DFT results

a-Al2O3 with an OH site density of 7.2 sites/nm², reaction O-H* + MoO2Cl2 → O-MoO2Cl* + HCl at a full inhibitor layer of isopropanol (bound by iPrOH + OH* → C3H7O* + H2O; 3.6 per nm²), less one molecule per cell,, 1.11 nm² supercell, gas pressure 10 Pa / transition-state theory on HSE06-D3(BJ)//r2SCAN+rVV10 (remark: not checked against measurements; one patch of a glass that a learned potential made; the slab has a lower form; with estimated vibrations) / log10 of the forward rate constant from the adsorbed state (s⁻¹) at 400 °C: 5.1
methylated amorphous SiO2 (a model of SiOCH), with 2.8 Si-CH3 and 1.4 OH per nm², reaction benzaldehyde → C7H6O(CH3)* (in which the surface's Si-C bond parts, with what it took from the surface in brackets), 1.45 nm² cell, gas at 10 Pa / transition-state theory on ωB97M-V//r2SCAN+rVV10 (remark: r2SCAN+rVV10 missed its lab check on sticking probabilities; a lower, reacted state exists; one patch of a glass that a learned potential made; the slab may have a lower form; with estimated vibrations) / log10 of the forward rate constant from the adsorbed state (s⁻¹) at 250 °C: -18.4
amorphous Si3N4, surface groups: 4.3 NH2/nm² + 4.3 NH/nm², reaction [C2F3O2]* + Hf(NMe2)4 → NMe2* + [C2F3O2]Hf(NMe2)3 (Hf(NMe2)4 = tetrakis(dimethylamido)hafnium) at a full inhibitor layer of CF3COOH (bound by CF3COOH + NH2* → C2O2F3* + NH3; 3.4 per nm²), less one molecule per cell,, 1.16 nm² supercell, gas pressure 10 Pa / transition-state theory on ωB97M-V//r2SCAN+rVV10 (remark: not checked against measurements; an unconfirmed saddle; its edge-sharing tetrahedra may be unusually reactive; one patch of a glass that a learned potential made; the slab has a lower form; with estimated vibrations) / log10 of the forward rate constant from the adsorbed state (s⁻¹) at 250 °C: -10.5
a-HfO2 with an OH site density of 6.7 sites/nm², reaction [C4H9O3P]H* + Hf(NMe2)4 → [C4H9O3P]Hf(NMe2)3* + HNMe2 (Hf(NMe2)4 = tetrakis(dimethylamido)hafnium) at a full inhibitor layer of butylphosphonic acid (bound by BuPO3H2 + OH* → PC4H10O3* + H2O; 3.3 per nm²), less one molecule per cell,, 1.19 nm² supercell, gas pressure 10 Pa / transition-state theory on ωB97M-V//r2SCAN+rVV10 (remark: not checked against measurements; from a constrained structure, not a true saddle; one patch of a glass that a learned potential made; the top may be a constrained point on the way into the layer; the true top may be higher; with estimated vibrations) / log10 of the forward rate constant from the adsorbed state (s⁻¹) at 250 °C: 4.2
bare (0001) face of ruthenium, reaction [C5H7O2]* + Ru(tmm)(CO)3 → [C5H7O2]Ru(tmm)(CO)2* + CO (Ru(tmm)(CO)3 = tricarbonyl(trimethylenemethane)ruthenium) at a full inhibitor layer of acetylacetone (enol) (bound by Hacac → C5H7O2* + ½ H2; 2.5 per nm²), 1.57 nm² supercell, gas pressure 10 Pa / transition-state theory on rev-vdW-DF2//r2SCAN+rVV10 (remark: not checked against measurements; with estimated vibrations) / log10 of the forward rate constant from the adsorbed state (s⁻¹) at 250 °C: -2.6